First-principles data

Compound, Space group, System, Theory, Remark, Result
Bi2Sr2O2Te3(010) slab, C2/m, 4.2 Å thick layer, PBEsol, -, VBM depth below vacuum 4.93 eV
PdAg2F4, -, "slab cut parallel to the (010) plane, ca. 9 Å thick, in the ordered crystal's own setting, outermost F sites occupied by Br", PBEsol, -, VBM depth below vacuum 5.64 eV
NiCo7SiGe3, Pm, "iron-on-cobalt substitution (site 5 of 7), 1 in every 14 substituted", PBEsol, -, electronic DOS in a window of about ±0.4 eV centered on the Fermi energy 0.995 states/eV per atom; spin polarization P close to the Fermi level -18.52 %; net spin magnetization integrated over the cell 6.727 μ_B; largest atomic spin magnetic moment 1.985 μ_B
Si2CN4, Aea2, "iridium-on-silicon substitution, 25% Ir substitution", B1WC, -, calculated width of the largest electronic gap close to EF 2.015 eV; calculated occupied-unoccupied gap 1.163 eV; net spin magnetization integrated over the cell 1 μ_B; largest atomic spin magnetic moment 0.515 μ_B
Ga2AgSe4, I-4, "germanium-on-gallium substitution (site 1 of 2), 1 in every 10 substituted", r2SCAN, doubtful: it relaxed to a cell whose proportions differ from the given one's by over 8%, electronic DOS in a window of about ±0.4 eV centered on the Fermi energy 0.570 states/eV per atom
ZnIrLa, P31m, "gallium-on-zinc substitution, 1 in every 9 substituted", mBEEF, doubtful: it includes the strain energy of another functional's geometry, ΔE_sub -0.65 eV
CuAlSeTe, Cc, "(010) surface, 12.2 Å film", PBEsol, -, surface formation energy 0.38 J/m²
HgZnO2, R-3m, "(11-20) surface, 8.0 Å film", LDA, -, VBM depth below vacuum 5.79 eV
TaNiO4(110) slab, I4_1md, 7.0 Å thick layer, r2SCAN+rVV10, doubtful: it includes the strain energy of another functional's geometry, surface formation energy 1.32 J/m²
BiNi4Hf4Sb3, Fmm2, -, r2SCAN, -, calculated Eg 0.00 eV
Pd2Ni6PtFeMn2, P1, -, r2SCAN+rVV10, doubtful: it includes the strain energy of another functional's geometry, E_f -0.22 eV atom⁻¹
VMgO3, Cmcm, -, PBEsol, -, B0 118 GPa